With r²SCAN, we obtain for orthorhombic Sc2Ru5Si3 [Cmc21] a Sc 3d partial density of states at the Fermi level per eV per Sc atom of 0.47, a Ru 4d partial density of states at the Fermi level per eV per Ru atom of 0.82 and a Si 3p partial density of states at the Fermi level per eV per Si atom of 0.21.
Calculations on hexagonal ScIrGe [P-62m] with r²SCAN yield a CIELAB lightness of 71, a CIELAB a* of 8, a CIE 1976 b* coordinate of 0.00 and a colour coordinate C* (CIELAB) of 8.
With r²SCAN, we obtain for orthorhombic La3Zn3In2 [Cmcm] a mean La Bader volume of 26.2 Å3, a mean Zn Bader volume of 23.8 Å3 and a mean In Bader volume of 28.9 Å3.
With r2SCAN+rVV10, we obtain for rhombohedral La8GeTe4S3 [R-3m] a nearest-neighbour bond length d(La–S) of 2.96 angstrom, a nearest-neighbour bond length d(La–Ge) of 2.99 angstrom and a nearest-neighbour bond length d(La–Te) of 3.25 angstrom.
Calculations on monoclinic CrRh2Te4 [C2/m] with r²SCAN yield a Cr 3d partial density of states at the Fermi level per eV per Cr atom of 0.52, a Rh 4d partial density of states at the Fermi level per eV per Rh atom of 0.30, a Te 5s partial density of states at the Fermi level per eV per Te atom of 0.032 and a Te 5p partial density of states at the Fermi level per eV per Te atom of 0.24.
Calculations on monoclinic K2TlMoF6 [P21/c] with r2SCAN+U yield a calculated E_gap of 3.68 eV.
Calculations on monoclinic Tl5AtCl4 [C2/m] with r2SCAN+rVV10 yield an electron effective mass along a direction 8° from [101] of 0.31 m_0, a m_e*[010] of 0.34 m_0 and an electron effective mass along a direction 9° from [10−1] of 0.35 m_0.
Calculations on tetragonal Li2BeGeSe4 [I-4] with r²SCAN yield a shear elastic modulus of 21.4 GPa, an E-modulus of 55.0 GPa, a Poisson ratio (ν) of 0.28, a ρ_calc of 3.95 g cm⁻³, a bulk modulus of 42.2 GPa and a universal anisotropy index (5G_V/G_R + K_V/K_R − 6) of 1.2.
Calculations on orthorhombic Rb2Mo2O7 [Ama2] with r2SCAN + spin-orbit coupling yield a valence-band spin-splitting energy of 0.00 meV and a CB spin splitting of 6 meV.
With r²SCAN, we obtain for orthorhombic ZrAg2 [Cmcm] a bulk modulus of 118 GPa.
With r2SCAN+U+rVV10 shifted to the HSE06 gap, we obtain for KSn2VCl8 [P-1] a long-wavelength index of refraction of 1.95, an ε_inf of 3.81, an index of refraction n for 589 nm light of 2.02, a double refraction at long wavelengths of 0.080, a double refraction for 589 nm light of 0.103 and an absorption threshold for vertical transitions at α = 1 μm⁻¹ of 2.95 eV.
Calculations on orthorhombic BaRu2Xe5F22 [Fmmm] with r²SCAN yield a magnetic moment on the ruthenium atom of 1.61 Bohr magnetons.
Calculations on HfTa2N4 [Cmcm] with r²SCAN yield a plasma energy ħω_p of 3.46 eV, a v_F,rms of 3.87 ×10⁵ m/s, a ρ·λ of 17.7 ×10⁻¹⁶ Ω m², a lowest Drude plasma frequency of 2.64 eV, a ħω_p (max) of 4.29 eV and a product of bulk resistivity and mean free path (ρ_0λ) along the optimal axis of 13.5 ×10⁻¹⁶ Ω m².
With r2SCAN+rVV10, we obtain for orthorhombic Sr8Bi2Sb3 [Cmmm] a formation energy per atom of -1.08 eV per atom.
With r²SCAN, we obtain for hexagonal Sc6SiBi2 [P-62m] an electric field gradient V_zz at Si of -2.70 ×10²¹ V/m², a quadrupole asymmetry parameter for silicon of 0.00, an electric field gradient V_zz at Bi of 2.28 ×10²¹ V/m², a quadrupole asymmetry parameter for bismuth of 0.00, an absolute value of the nuclear quadrupole coupling constant of bismuth of 23.3 MHz and a highest nuclear quadrupole resonance frequency of bismuth of 3.88 MHz.
Calculations on monoclinic K2OsBr2Cl4 [C2/m] with r2SCAN+rVV10 yield an electron effective mass for density of states calculations of 5.9 m_0, an effective density of states at the conduction band edge at 300 K of 3.6e+20 cm⁻³, an energy distance to the next-lowest conduction band with the same spin orientation of 0.01 eV, a m_h* of 3.2 m_0, a density of states effective mass of holes of 2.8 m_0 and an effective density of states for holes at T = 300 K of 1.2e+20 cm⁻³.
Calculations on triclinic C10H16F6N10O2Si [P-1] with r2SCAN+rVV10 shifted to the HSE06 gap yield an absorption threshold for vertical transitions at α = 1 μm⁻¹ of 4.60 eV, a calculated onset–gap separation (E_onset − E_gap) of 0.06 eV, an absorption threshold for vertical transitions at α = 10 μm⁻¹ of 4.60 eV, an α_direct at λ = 589 nm of 0.00 per μm and a theoretical maximum power conversion efficiency of a 0.5 μm thick solar cell from direct absorption of 0.0 %.
Calculations on tetragonal Li2RhPtCd2In2 [P-4m2] with r²SCAN yield an electric field gradient V_zz at Cd of -0.77 ×10²¹ V/m², a quadrupole asymmetry parameter for cadmium of 0.73, an electric field gradient V_zz at In of -2.86 ×10²¹ V/m², a quadrupole asymmetry parameter for indium of 0.85, an absolute value of the nuclear quadrupole coupling constant of indium of 53.4 MHz and a highest nuclear quadrupole resonance frequency of indium of 8.36 MHz.
With r²SCAN, we obtain for tetragonal ScPd14In [P4/mmm] a CIELAB lightness of 82, a CIELAB a* of 2, a CIE 1976 b* coordinate of 2 and a colour coordinate C* (CIELAB) of 3.
Calculations on hexagonal HfS2 [P63/mmc] with GW (G0W0@r2SCAN) yield a calculated lowest direct bandgap of 2.93 eV, a Z_VBM of 0.76, a renormalisation factor Z at the conduction-band minimum of 0.78, a calculated band gap in the presence of spin-orbit coupling of 2.23 eV and a calculated minimum direct band gap with spin-orbit coupling of 2.94 eV. Experimentally, HfS2 (P-3m1) has a band gap of 1.9 eV.
With r²SCAN, we obtain for cubic Zr3Ni6Zn2 [Im-3m] an unscreened free-electron (Drude) plasma energy of 2.25 eV, a first (lowest) plasmon energy of 14.81 eV, a −ε_1/ε_2 at 633 nm of 0.29, a solar absorptance of an opaque sample of 36 %, a T_vis of a 10 nm film of 17 % and an average interband dielectric loss factor ε″ over the 800–2500 nm band of 58.
With r²SCAN, we obtain for Sc8RhIn3 [P63mc] a formation energy per atom of -0.55 eV per atom.
Calculations on orthorhombic ordered Hf0.5Ti0.5Mo7 [Cmmm] with r²SCAN yield a mean Hf Bader volume of 13.4 Å3, a mean Ti Bader volume of 10.1 Å3 and a mean Mo Bader volume of 16.5 Å3.
With r2SCAN shifted to the HSE06 gap, we obtain for rhombohedral AlNpO3 [R-3c] an absorption threshold for vertical transitions at α = 1 μm⁻¹ of 2.89 eV, a calculated onset–gap separation (E_onset − E_gap) of 0.02 eV, an absorption threshold for vertical transitions at α = 10 μm⁻¹ of 3.07 eV, an α_direct at λ = 589 nm of 0.00 per μm and a theoretical maximum power conversion efficiency of a 0.5 μm thick solar cell from direct absorption of 5.9 %.
Calculations on orthorhombic LaYGa2 [Amm2] with r²SCAN yield an ε′(633 nm) of 5.2 and an optical dielectric constant (imaginary part, 633 nm) of 19.
Calculations on AuIn2Ga [R3m] with r²SCAN yield a bulk modulus of 56 GPa.
Calculations on CH4N3Rb [Pnma] with r2SCAN+rVV10 yield an a-axis hole effective mass of 1.4 m_0, a hole effective mass along c of 2.7 m_0 and a m*_h,b of 5.6 m_0.
Calculations on cubic Ag2Ru2O7 [Fd-3m] with r²SCAN yield a nearest-neighbour bond length d(Ru–O) of 1.91 angstrom and a nearest-neighbour bond length d(Ag–O) of 2.18 angstrom.
With r²SCAN, we obtain for ScNiGe3 [Cmmm] an unscreened free-electron (Drude) plasma energy of 4.02 eV, a lowest of the three principal unscreened plasma energies of 2.40 eV, a first (lowest) plasmon energy of 16.71 eV, a solar absorptance of an opaque sample of 43 %, a T_vis of a 10 nm film of 19 % and a spectral extent of optical hyperbolicity of 0.00 eV.
With r²SCAN, we obtain for monoclinic Sc2Ni3Ga9 [C2/c] a formation energy per atom of -0.47 eV per atom.
Calculations on tetragonal RbLi2AsSe4 [I-42m] with r2SCAN+rVV10 yield a CBM effective mass of 0.55 m_0.
Calculations on cubic LaPd3Se4 [Pm-3n] with r²SCAN yield a shear elastic modulus of 27.6 GPa, an E-modulus of 75.3 GPa, a Poisson ratio (ν) of 0.36, a ρ_calc of 7.25 g cm⁻³, a bulk modulus of 91.8 GPa and a universal anisotropy index (5G_V/G_R + K_V/K_R − 6) of 0.01.